the reaction MoH2(EtCp)2(g) + 28 N2O(g) → Mo(s) + 14 CO2(g) + 10 H2(g) + 28 N2(g)
functional: RPBE//rev-vdW-DF2
remark: this method missed its lab check, putting depositions too far uphill
E_elec(products) − E_elec(reactants): -65.03 eV
Gibbs reaction energy at 200 °C, all gases at 1 bar each: -83.26 eV
Gibbs reaction energy at 300 °C, all gases at 1 bar each: -86.45 eV
Gibbs reaction energy at 400 °C, all gases at 1 bar each: -89.72 eV